Computed values

Formula & Symmetry & System & Functional & Remark & Result \\
\hline
monoclinic HfO$_2$ & #14 & Ca–N complex ($\mathrm{Ca_{Hf}}$–$\mathrm{N_{O}}$), charge -2, spin 1/2, on the O site with 4 Hf at a mean 2.20 Å, about C1 symmetry, nucleus: Hf with 6 O at 2.04 to 2.30 Å and 1 N at 2.14 Å, 2.14 Å from the atom with the most spin & PBEsol on HSE06 geometries & - & spin density integrated over the atom's Voronoi cell -0.002 electrons \\
CH$_3$C* → CH$_2$C* + H* on the Al-terminated Ni$_2$Al$_3$(10-11) surface & - & - & harmonic transition-state theory on r2SCAN+rVV10//rev-vdW-DF2 & the same calculation in rev-vdW-DF2 missed its lab check on barriers & log₁₀ of the forward rate constant k$_f$ (s⁻¹) at 200 °C -0.7; log₁₀ of the forward rate constant k$_f$ (s⁻¹) at 300 °C 1.6; log₁₀ of the forward rate constant k$_f$ (s⁻¹) at 400 °C 3.2; log10 of the site-normalized backward rate constant in s⁻¹ at unit coverages, 300 °C 4.0 \\
amorphous InZnO_x (In/Zn = 2/1) & - & O atom (bonded to 1 In and 3 Zn; 1.90 Å from the defect) at interstitial H (charge +1; as a hydroxyl; nearest metals Zn at 2.4 Å, Zn at 2.5 Å, In at 2.6 Å, Zn at 2.6 Å and Zn at 3.0 Å) & r²SCAN & not checked against measurements; a learned potential made the glass; without the cell's charged background, about 0.2 eV higher per unit of positive charge; with the core hole its sign may differ & O 1s binding energy shift without final-state effects, relative to the O average in the defect-free film 0.16 eV; defect-induced initial-state shift in the O 1s binding energy of the same atom 0.26 eV \\
Mn on a grain-boundary Al site in L12 Al$_3$Sc (Σ11 symmetric tilt, plane (113), axis [1-10]) & - & one impurity atom per 1.11 nm² & r²SCAN & not checked against measurements & energy of the solute at its most stable segregation site minus that on a substitutional site in bulk Al$_3$Sc -0.08 eV \\